At the HSE06 level, oxygen at the nitrogen position (O_N) (site 2 of 3) in Nb₄VN₅ in P6̄m2 (1/20 substitution) shows a substitution energy E_sub of -1.0 eV. According to PBEsol, Sn substituting for Sb (site 2 of 4) in In4AlAsSb4 in Imm2 (1 in 12) has a substitution energy E_sub of 0.8 eV. At the r2SCAN level, titanium at the chromium position (TiCr) (next to 8 Au and 4 Cr) in Cr₃Au₅ in Cmmm (1/12 substitution) (remark: not the ground state; doubtful) shows a substitution energy E_sub of -1.1 eV. At the PBEsol level, Cr substituting for Pt in Bi2Pt2O7 in Fd-3m (1 in 8) shows a substitution energy E_sub of -3.7 eV. At the SevenNet-l3i5 (machine-learned potential) level, nickel at the cobalt position (NiCo) in L12 TiCo₃ in Pm3̄m (1/24 substitution) shows a substitution energy E_sub of -0.2 eV. At the PBEsol level, Zn substituting for Mg in MgScIrPt in P4mm (1 in 8) shows a substitution energy E_sub of 0.4 eV. At the r²SCAN+SOC level, gold at the silver position (AuAg) (site 1 of 3) in Ag₆Cu in I4/mmm (1/30 substitution) (remark: doubtful: it includes the strain energy of another functional's geometry) shows a substitution energy E_sub of -0.2 eV. At the r²SCAN+SOC level, lead at the bismuth position (PbBi) in Ti₆NbBi in Amm2 (1/4 substitution) (remark: doubtful: it includes the strain energy of another functional's geometry) shows a substitution energy E_sub of 0.0 eV. According to r2SCAN, manganese at the platinum position (MnPt) (site 1 of 2) in Ba₆Pt₂PdAu in R3 (1/6 substitution) has a substitution energy E_sub of 3.0 eV. According to MACE-MPA-0 (machine-learned potential), gallium at the zinc position (GaZn) in stannite-type copper zinc silicon selenide (1/4 substitution) has a substitution energy E_sub of 0.5 eV. According to PBEsol, lead at the antimony position (PbSb) in Zr₅Al₂Sb in Fmmm (1/4 substitution) has a substitution energy E_sub of 1.4 eV. At the HSE06 level, As substituting for Si in SrRhGeSi2 in I4mm (1 in 10) shows a substitution energy E_sub of -0.3 eV. According to r²SCAN+rVV10, hafnium at the vanadium position (Hf_V) in CsCl-type VRu (1/16 substitution) has a substitution energy E_sub of -0.5 eV. According to PBEsol, Ti substituting for Ir in MoIr3 in P63/mmc (1 in 18) has a substitution energy E_sub of -0.7 eV. According to HSE06, phosphorus at the selenium position (PSe) (site 2 of 4) in Pb₇Se₄Te₃ in Cm (1/12 substitution) (remark: doubtful: it includes the strain energy of another functional's geometry) has a substitution energy E_sub of 2.0 eV. At the PET-OMat-S (machine-learned potential) level, indium at the magnesium position (InMg) (4-fold site) in magnesium boronitride (Mg₃BN₃) in P4/mmm (1/24 substitution) shows a substitution energy E_sub of 1.7 eV.